Computed values

crystal; space group; case; functional; remark; result
ScAl2CNO; R-3m; -3% uniaxial strain along [11-20]; PBEsol; -; lowest optical phonon at the zone centre (negative if imaginary) 107.6 cm⁻¹
Ga₂SeTe₂; #166; at the lattice parameters of Sb₂SeTe₂; rVV10; -; "mean distance to the nearest neighbour 2.875 Å; mean distance from the Ga site to its 6 nearest neighbours 2.945 Å"
Cs₂Pd₂PtSe₄; #69; (010) in-plane biaxial strain of -0.75%; r2SCAN; -; computed band gap 1.25 eV
ZnHgGe₂O₆; #146; -; PBEsol; -; volume 10.2 Å³/atom
Ga₃AlAs₂Sb₂; #25; (100) in-plane biaxial strain of +0.8%; MACE-MPA-0+D3(BJ) (machine-learned potential); -; "energy relative to the unstrained cell 1.206 meV/atom; mean in-plane stress, positive in tension 0.932 GPa"
rocksalt TiC; -; -; TM; -; density of states within about 0.2 eV of the Fermi level 0.142 states/eV per atom
FeB-type HfSi; Pnma; at 5 GPa; PBEsol; without LO-TO splitting; top optical phonon 433 cm-1
Ru5Pt; P-62m; -; PET-MAD-S 1.6 (machine-learned potential); without LO-TO splitting; top optical phonon 238 cm-1
Pb₂Sb₂O₄BrCl; #38; +1.6% uniaxial strain parallel to [001]; r2SCAN; -; volume 19.8 Å³/atom
TiV4W; F-43m; -; HSE06; without LO-TO splitting; top optical phonon 356 cm-1
RbAuSeS₂; #15; -; r2SCAN; -; "lattice constant a 6.484 Å; lattice constant b 12.68 Å; lattice constant c 7.362 Å; density 4.834 g/cm³; mean distance to the nearest neighbour 2.473 Å; β of the conventional cell 105.1 °"
Rb₄AuBr₃; #65; at the lattice parameters of Cs₄AuBr₃; vdW-DF-cx; -; computed smallest direct gap 3.628 eV
MgGaTlSe₂Te₂; #5; -; PBEsol; -; bulk modulus 29 GPa
K₃Nb₂BiO₉; #164; -; PBEsol; -; "shear modulus (Hill average) 104.8 GPa; Young's modulus (Hill average) 258.5 GPa; elastic constant C11 294.4 GPa; elastic constant C12 84.80 GPa; elastic constant C13 106.9 GPa"
Cd₂PbSe₂S₂; #42; -; PBEsol; -; computed smallest direct gap 0.232 eV
NbCd₃; #221; -; rVV10; -; "density of states within about 0.2 eV of the Fermi level 0.460 states/eV per atom; mean Fermi velocity 4.500 10⁵ m/s"
ordered AlP₀.₄As₀.₆; #119; -; PBEsol; -; static permittivity 11.1
CsRbKSb; #216; -; PET-OMat-S+D3(BJ) (machine-learned potential); -; lowest optical phonon at the zone centre (negative if imaginary) 52.42 cm⁻¹
Sr₂Fe₂OS₂H₂; #139; -; TM; -; "density of states within about 0.2 eV of the Fermi level 0.397 states/eV per atom; spin polarisation near the Fermi level -17.86 %; largest spin moment on one atom 3.336 μB"
InGa₄AlNSb₅; #8; -; rev-vdW-DF2; doubtful: it includes the strain energy of another functional's geometry; energy of formation -0.04 eV/atom
PdAuAgIn; #131; -; HSE06; -; volume 17.6 Å³/atom
Rb₂SeBr₄I₂; #12; -; BEEF-vdW; -; energy of formation -1.05 eV/atom
ScTaIr₂; #65; -; mBEEF; -; "density of states within about 0.2 eV of the Fermi level 0.669 states/eV per atom; mean Fermi velocity 4.561 10⁵ m/s"
ordered InBr₀.₆I₀.₄; #12; -; PBEsol; -; energy of formation -0.62 eV/atom
Sn2TeSe6; C2/m; -; HSE06; -; computed band gap 0.59 eV
Ba₄PBr₅; #71; -; r2SCAN; -; volume 40.0 Å³/atom
ZnPbSn2Te4; P2/m; -; r2SCAN; -; mean distance from the Zn site to its 6 nearest neighbours 3.011 Å
NaCaLaF₆; #143; (0001) in-plane biaxial strain of -2%; r2SCAN; -; "lowest optical phonon at the zone centre (negative if imaginary) 101.8 cm⁻¹; mean electronic relative permittivity 2.377; long-wavelength refractive index (mean over directions) 1.542; birefringence (extraordinary less ordinary index) 0.024"
Pd₉Al₂Cd; #164; -; SevenNet-0 (machine-learned potential); without LO-TO splitting; top optical phonon 201 cm-1
TiSn₂O₆; #162; -; PBEsol; -; static permittivity 35.5
WMo5; C2/m; -; HISS; doubtful: the average over energy may be far from the value at the Fermi level itself, and can even change the other way; density of states within about 0.2 eV of the Fermi level 0.383 states/eV per atom
MgRuIrSn; F-43m; -; HSE06; -; volume 15.4 Å³/atom